{"formula": "otherwise hydrogen-covered (0001) face of 4H-SiC with bilayer steps", "case": "reaction SiH3* → SiH3(g) (desorption of a radical) at a surface C atom at a step's edge, neighbouring C capped by H, 2.62 nm² simulation cell", "xc": "r2SCAN+rVV10", "length of the C-Si bond before it breaks [Å]": 1.91}